{"formula": "4H-SiC", "case": "Cr-on-Si substitution, 4H polytype, charge +1, spin 1/2, on the hexagonal site of Si, about C1 symmetry, nucleus: Cr with 4 C at 1.89 to 1.90 Å, part of the defect and with the most spin", "xc": "PBEsol on HSE06 geometries", "remark": "transition-metal guests' couplings missed their lab check; the orbital term is left out, and may be large", "isotropic ⁵³Cr hyperfine coupling constant [MHz]": 17.4, "b(⁵³Cr) (hyperfine convention A∥ = a_iso + 2b) [MHz]": 15.0}
{"formula": "fluorinated (010)-oriented beta-phase Ga2O3, fluorine areal density 11.6×10¹⁴ cm⁻²", "case": "reaction Ga* + F* + SiH4(g) → GaH* + SiH3F(g) at a top Ga atom (originally bonded to 3 F and 2 O), lateral cell area of 1.37 nm²", "xc": "r2SCAN+rVV10", "remark": "not checked against measurements; a state may be metastable; the surface is metastable, as it has a lower form", "ΔE_rxn for the ligand-uptake step [eV]": -0.26}
{"formula": "AlN", "case": "Al vacancy defect paired with a B-on-Al substitution, charge -2, spin 1/2, about C1 symmetry, nucleus: N with 1 B at 1.59 Å and 2 Al at 1.94 to 1.95 Å, with the most spin", "xc": "DFT-HSE06", "nitrogen-14 hyperfine interaction tensor eigenvalue closest to zero [MHz]": -7.28, "¹⁴N HFC principal value A_ii (second largest in magnitude) [MHz]": -7.61, "largest-magnitude principal value of the ¹⁴N hyperfine tensor [MHz]": 109, "part of the ¹⁴N hyperfine constant a_iso due to core-electron spin polarization [MHz]": -38.8}
{"formula": "amorphous oxide with a metal composition of In:Ga:Zn = 1:1:2", "case": "O atom (neighbours Zn at 1.99 Å (which has 5 O), In at 2.15 Å (6 O), In at 2.16 Å (5 O); 3.19 Å from the defect) at an O vacancy holding one H (charge 0; as H on metal; the missing O was bonded to 1 In, 1 Ga and 2 Zn; nearest metals In at 2.0 Å, In at 2.0 Å, Zn at 2.1 Å, Ga at 2.6 Å and Zn at 3.3 Å)", "xc": "HSE06 on r2SCAN geometries", "remark": "not checked against measurements; a learned potential made the glass; it may ionize in a larger cell; this form is never the stable one in HSE06", "¹⁷O isotropic hyperfine coupling constant [MHz]": -47.8, "smallest-magnitude principal component of the oxygen-17 hyperfine interaction [MHz]": -40.5, "¹⁷O hyperfine principal value (intermediate in magnitude) [MHz]": -40.6, "¹⁷O hyperfine tensor eigenvalue of greatest magnitude [MHz]": -62.4}
{"formula": "clean Si(001)-2×1", "case": "band of the P-H stretch of PH2 bonded to Si (2 modes per cell) at the reacting site after the step PH3(g) → PH2* + H* (at the two atoms of one dimer (bare Si and bare Ge)), 2.4 nm² cell", "xc": "r2SCAN+rVV10", "remark": "the product may have lower forms", "intensity-weighted average harmonic wavenumber [cm^-1]": 2350, "anharmonic vibrational frequency in the Morse approximation [cm^-1]": 2257, "harmonic frequency with H replaced by D [cm^-1]": 1688}
{"formula": "amorphous oxide with a metal composition of In:Ga:Zn = 1:2:1", "case": "Ga atom (bonded to 4 O; 3.58 Å from the defect) at an O vacancy (charge +2; the missing O was bonded to 1 In, 2 Ga and 1 Zn; nearest metals Ga at 2.4 Å, Zn at 2.5 Å, In at 2.5 Å, Ga at 2.8 Å and Ga at 3.6 Å)", "xc": "HSE06 on r2SCAN geometries", "remark": "such values missed their lab check; a learned potential made the glass; the sign means little, as η is near 1", "⁷¹Ga QCC (C_Q) [MHz]": 19.7}
{"formula": "gaseous AlMe2(NCO)", "case": "name: (isocyanato)dimethylaluminium", "xc": "ωB97X-D3(BJ)", "ZPE [eV]": 2.318}
{"formula": "Hf0.5Zr0.5O2 with the monoclinic P21/c structure, Sc acceptors on 6.25% of the cation sublattice, O-site vacancies (1.56%) providing charge compensation", "case": "lattice-matched to the polar phase's (111) plane under 0% biaxial strain, own minimum-energy orientation, cation disorder from a single Hf15Zr15Sc2O63 SQS", "xc": "r2SCAN+rVV10", "remark": "the monoclinic phase is strongly distorted", "effective coordination number (ECN) of Sc": 5.7, "average bond length of Sc [Å]": 2.123, "effective coordination number (ECN) of Hf": 6.2, "average bond length of Hf [Å]": 2.113, "effective coordination number (ECN) of Zr": 6.2, "average bond length of Zr [Å]": 2.131}
{"formula": "solid Cu(thd)2", "case": "molecular solid, P21/c, 2 f.u. per primitive cell", "xc": "r2SCAN-D4//rev-vdW-DF2", "remark": "the same calculation in rev-vdW-DF2 missed its lab check on differences between like compounds", "vibrationless sublimation energy Δ_subE at 0 K [kJ mol⁻¹]": 135.2, "ΔH_sub(298 K) [kJ mol⁻¹]": 131.9, "change in D4 dispersion energy on sublimation (static, gas minus crystal) [kJ mol⁻¹]": 90.7}
{"formula": "amorphous MoO3 surface bearing 4.1 OH groups per square nanometer, a model of the native oxide on Mo metal", "case": "reaction O-H* + MoCl5 → O-MoCl4* + HCl at a full inhibitor layer of 3-hexyne (bound by hexyne + H* → C6H11*; 2.7 per nm²), lateral cell area: 1.46 nm²", "xc": "r2SCAN+rVV10", "remark": "not checked against measurements; a higher saddle may lie on the way; from a constrained structure, not a true saddle; one patch of a glass that a learned potential made; the products lie above the transition state", "E_TS relative to the separated reactants [eV]": -0.12, "shift of the transition-state energy by the inhibitor, inhibited less uninhibited surface, each at its best site [eV]": 0.17}
{"formula": "(Al, Ta)-codoped t-ZrO2 (P42/nmc) with dopants on 3.12% and 3.12% of cation sites, respectively", "case": "fully relaxed Zr30AlTaO64 supercell, one special quasi-random structure", "xc": "r2SCAN+rVV10", "remark": "not checked against measurements", "mean high-frequency relative permittivity": 5.06}
{"formula": "aqueous-phase reaction of NH3 with SiH(SiH3)2-SiH3 (Si cluster model) that breaks the Si-Si bond", "case": "3 extra explicit H2O, [etchant] = 1 M, direct, adduct-free alternative to the lowest pathway found", "xc": "ωB97M-V/C-PCM//B3LYP-D4", "remark": "this method missed its lab check; rough, as a constrained structure stands in for a saddle", "largest free energy barrier at 25 °C measured from the reactants or any preceding minimum [kJ mol⁻¹]": 160.7}
{"formula": "gas-phase reaction Co(hfac)3 → Co(hfac)2 + hfac", "case": "hfac: hexafluoroacetylacetonato", "xc": "a collision-limit estimate on r2SCAN-D4//PBE0-D3(BJ)", "remark": "not checked against measurements; the functionals disagree widely", "log₁₀ of the upper-bound high-pressure-limit rate coefficient in s⁻¹ at 200 °C": -6.0, "log₁₀ of the upper-bound high-pressure-limit rate coefficient in s⁻¹ at 300 °C": -0.7, "log₁₀ of the upper-bound high-pressure-limit rate coefficient in s⁻¹ at 400 °C": 2.9}
{"formula": "α-cristobalite SiO2(101) terminated by 4.9 non-geminal single silanol groups per nm²", "case": "reaction In-O-H* + Hf(NMe2)4 → In-O-Hf(NMe2)3* + HNMe2 (next cycle's ligand exchange; following O-H* + InMe3 → O-InMe2* + CH4 and then O-InMe2* + H2O → O-InMe(OH)* + CH4 and then O-InMe(OH)* + H2O → O-In(OH)2* + CH4; the grafted In is bonded to one O and one OH of the surface), 1.63 nm² slab cell", "xc": "RPBE//r2SCAN+rVV10", "remark": "not checked against measurements", "adsorption energy prior to reaction, negative for binding [eV]": -0.29, "ΔE_rxn from the separated reactants to the separated products [eV]": -0.84, "reaction energy at the most stable site found, from separated reactants to separated products [eV]": -0.78, "energy change from separated reactants to products still adsorbed on the surface [eV]": -1.18, "product desorption energy [eV]": 0.35}
{"formula": "P21/c monoclinic HfO2 doped with Zr on 75% of cation sites, dopants filling adjacent cation planes in turn, planes normal to b of the polar phase", "case": "Zr24Hf8O64 supercell, zero stress", "xc": "r2SCAN+rVV10", "monoclinic cell angle [degrees]": 99.2, "volume/cation [Å³]": 34.83}
{"formula": "Li2Ta3N5", "sg": "C2/m", "case": "crystal structure from r²SCAN, cell edges b, c, a in order of increasing length", "xc": "DFT-r2SCAN", "constant-mean-free-path ρλ (harmonic mean over the three principal axes) [×10⁻¹⁶ Ω m²]": 22.4}
{"formula": "the reaction star-C4* → CCC* + C* on Ir(211)", "case": "star-C4: three bare carbon atoms around a fourth", "xc": "harmonic transition-state theory on rev-vdW-DF2", "remark": "this method missed its lab check on barriers; the surface itself rearranges", "lg(k_fwd/s⁻¹) at 200 °C": 6.1, "lg(k_fwd/s⁻¹) at 300 °C": 7.5, "lg(k_fwd/s⁻¹) at 400 °C": 8.4}
{"formula": "Rh(CH2CHCH2)3 adsorbed on Rh(211)", "xc": "detailed balance with unit sticking on optB88-vdW//rev-vdW-DF2", "remark": "the same calculation in rev-vdW-DF2 missed its lab check on binding energies; some starts fell apart, so it may be short-lived", "log10 of the desorption rate constant in s⁻¹ at 200 °C": -27.0, "log10 of the desorption rate constant in s⁻¹ at 300 °C": -19.2, "log10 of the desorption rate constant in s⁻¹ at 400 °C": -13.7}
{"formula": "reaction MoF6(g) + 3/4 Si2Cl6(g) + 9/4 H2(g) → Mo(s) + 3/2 SiF4(g) + 9/2 HCl(g)", "xc": "ωB97M-V with measured sublimation enthalpies", "remark": "this method missed its lab check", "ΔH_298K for the reaction [eV]": -5.16}
{"formula": "ordered Hf0.5Zr0.5O2", "sg": "P21", "case": "C-on-Hf substitution, ordered structure, atoms exchanged with the bulk elements", "xc": "r2SCAN with HSE06 band edges", "remark": "not checked against measurements", "E_form (E_F at midgap) [eV]": 9.35, "q minimizing the formation energy E_f(q) at E_F = E_g/2 above the VBM [e]": 0.00}
{"formula": "aqueous-phase [ReO2(O2)(OH)(H2O)]", "case": "roughly octahedral, singlet, ligand bound by 2 O; ligand, in any protonation state: peroxide", "xc": "ωB97M-V/SMD//B3LYP-D4 with no outer waters", "HOMO eigenvalue [eV]": -10.398, "LUMO level (possibly a diffuse orbital) [eV]": -0.907, "solvation free energy (continuum model) [kJ mol⁻¹]": -100.3, "total dipole μ_tot [D]": 8.12}
{"formula": "TiAl", "sg": "P4/mmm", "case": "free-standing 0.7 nm thick (110) film, indices of the four-atom cell, 5 atomic layers, both faces Al-terminated, 300 K, current along [001]", "xc": "DFT-r2SCAN", "remark": "not checked against measurements; magnetic here, unlike the bulk, perhaps spuriously; functionals differ widely on its moments", "conductance per unit width in the ballistic limit [G₀/nm]": 4.43, "area-specific ballistic conductance G_bal/A [×10¹⁵ S/m²]": 0.488, "ballistic conductance per unit area relative to bulk": 0.686, "σ/σ_bulk (same constant τ)": 0.572, "percentage of ballistic conductance carried by majority-spin electrons [%]": 45}
{"formula": "clean ruthenium (0001) surface", "case": "tetrakis(tert-butoxo)hafnium adsorbed on a full inhibitor layer of 3-hexyne (bound by hexyne → C6H9* + ½ H2; 3.2 per nm²), lateral cell area: 1.57 nm²", "xc": "transition-state theory on optB88-vdW//r2SCAN+rVV10", "remark": "not checked against measurements; with estimated vibrations", "Arrhenius E_des for intact molecular desorption at 250 °C [eV]": 1.19, "log10 of the molecular desorption rate constant in s⁻¹ at 150 °C": 6.6, "log10 of the molecular desorption rate constant in s⁻¹ at 250 °C": 9.4, "log10 of the molecular desorption rate constant in s⁻¹ at 350 °C": 11.2}
{"formula": "amorphous-phase InGaZnO4", "case": "Ga atom (bonded to 5 O; 3.10 Å from the defect) at interstitial H (charge +1; as a hydroxyl; nearest metals Zn at 2.3 Å, Zn at 2.3 Å, Zn at 2.5 Å, In at 2.6 Å and Ga at 2.9 Å)", "xc": "LAK on r2SCAN geometries", "remark": "such values missed their lab check; a learned potential made the glass; the sign means little, as η is near 1", "⁷¹Ga QCC (C_Q) [MHz]": -10.9}
{"formula": "amorphous In-Ga-Zn oxide (In:Ga:Zn = 3:1:2)", "case": "interstitial H (charge 0; as H on metal; nearest metals Zn at 1.7 Å, Zn at 1.9 Å, In at 2.7 Å, Ga at 3.1 Å and In at 3.3 Å)", "xc": "HSE06 on r2SCAN geometries", "remark": "not checked against measurements; a learned potential made the glass; the structure isn't a minimum in HSE06; this form is never the stable one in HSE06", "In, Ga and H hyperfine-induced ESR width (SD of the full spectrum about its centre) [mT]": 17.3, "standard deviation of the complete electron paramagnetic resonance line shape from hyperfine coupling to all indium, gallium and hydrogen nuclei but the single largest contributor [mT]": 6.4, "spin PR (fraction of the ~170-atom supercell)": 0.033}
{"formula": "third transition state in the aqueous cleavage of the W-O bond of WO2(OH)-OWO2OH (a cluster model of WO3) by F⁻", "case": "3 further explicit waters, etchant at 1 mol/L, a path on which the metal first binds the new group; at this point: W-O breaks", "xc": "ωB97M-V/SMD//B3LYP-D4", "Wiberg bond index of the W–O bond to the leaving group": 0.03, "partial charge on the central W from IAO population analysis [e]": 2.13, "IAO charge on the leaving O [e]": -0.83}
{"formula": "single Co adatom on chlorinated monoclinic HfO2(-111), with 2.3 terminal Cl and 6.9 bridging Cl per nm²", "case": "including reactive configurations with the surface", "xc": "r2SCAN+rVV10", "remark": "this method missed its lab check; it reacts with the surface, and a lower structure may well be missing", "E_bind vs. free atom (> 0 if bound) [eV]": 2.47}
{"formula": "vacancy of S in free-standing monolayer WS2 (2H) under 2% biaxial compression", "xc": "r2SCAN+rVV10", "stable defect charge q (E_F = midgap) [e]": 0.00}
{"formula": "H-doped SnO2 (P42/mnm, 3.12% of O sites substituted, 1.7×10²¹ cm⁻³)", "case": "periodic dopants in the neutral charge state, lattice vectors of the r2SCAN-relaxed undoped host, spin-orbit effects omitted", "xc": "DFT-r2SCAN", "remark": "not checked against measurements; the Fermi level is uncertain", "Fermi energy E_F above the conduction-band minimum (CBM) [eV]": 1.056}
{"formula": "transition state of the gas-phase silylation Mo(N(CH3)2)4 + SiH4 → Mo(N(CH3)2)3(SiH3) + HN(CH3)2", "case": "reaction path with spin multiplicity 3", "xc": "ωB97X-D3(BJ)", "abs(ν_imag) [cm^-1]": 1315, "length of the additional Mo-H bond between the two reactants [Å]": 2.01, "Mayer bond order (MBO) of the additional Mo–H bond linking the reactants": 0.21, "sum of Hirshfeld charges on the atoms of the first reactant [e]": 0.15, "fragment spin population of reactant 1": 1.96}
{"formula": "wurtzite GaN co-doped with Mg on 4.17% of cation sites and O on 4.17% of anion sites", "case": "fully relaxed, single Ga46Mg2N46O2 SQS, single domain", "xc": "DFT-HSE06", "remark": "not checked against measurements", "C11 [GPa]": 355, "C12 [GPa]": 132, "C13 [GPa]": 97, "C33 [GPa]": 382, "C44 [GPa]": 96}
{"formula": "transition state of the gas-phase reaction Hf(N(CH3)2)4 + cyclo[CH2SiH2CH2SiH2] → Hf(CH2SiH2CH2SiH2N(CH3)2)(N(CH3)2)3", "case": "singlet path; second reactant: a molecular model of a carbosilane ring of two Si; surface modeled: a low-k organosilicate", "xc": "ωB97X-D3(BJ)", "remark": "another of the model's groups binds in the highest saddle, which may lie too low", "Si-N distance (forming bond) [Å]": 1.90, "Mayer bond order of the developing silicon–nitrogen bond": 0.73}